Computed values

r2SCAN+rVV10 run on restructured fluorinated hexagonal La2O3(0001) bearing F, with 3.3 O per nm² each replaced by 2 F, 1.20 nm² supercell (remark: a rebuilt layer, which a real surface needn't reach; from a provisional projection; the slab may be too thin) finished: mean ICOHP per F–La bond for added F coordinated to 4 La and lying more than 0.6 Å below at least one of them = -2.18 eV, ICOBI_avg(F–La) for introduced F bound to 4 La (the highest of them more than 0.6 Å above that F) = 0.23